| Compound | Method | Remark | ΔH$_f$ for q = 0 with solid I and α-S as reservoirs [eV] |
|---|---|---|---|
| I on S's site in free-standing monolayer 2H-MoS2 | HSE | not checked against measurements | 2.33 |